First-principles data

crystal; space group; method; remark; enthalpy of formation [eV atom⁻¹]
rhombohedral Mg6Ga5N; R-3c; PBEsol; -; -0.24
cubic BaSrAgBi; F-43m; PET-OMat-S (machine-learned potential); -; -0.64
tetragonal ZrTa2Fe3; P4/mmm; SevenNet-l3i5 (machine-learned potential); -; -0.26
imiterite (Ag2HgS2); P2_1/c; PET-MAD-S 1.6 (machine-learned potential); -; -0.17
orthorhombic Pd2Cu7Sn3; Imm2; HSE06; doubtful: it includes the strain energy of another functional's geometry; -0.21
Mg3Y4Bi; R-3m; r²SCAN+SOC; doubtful: it includes the strain energy of another functional's geometry; -0.29
monoclinic Mg2Sn2GeO8; C2; HSE06; -; -2.02
tetragonal Cs2TcFCl5; I4mm; r²SCAN; -; -1.72
monoclinic LuPd2Au2; C2/m; r²SCAN+SOC; doubtful: it includes the strain energy of another functional's geometry; -0.70
tetragonal BaSrLa2F10; I4/mmm; HSE06; -; -4.19
tetragonal Ba2ThS6; P4_2/nmc; r²SCAN+SOC; doubtful: it includes the strain energy of another functional's geometry; -1.95
tetragonal LaY2In3; P4/mmm; PBEsol; -; -0.57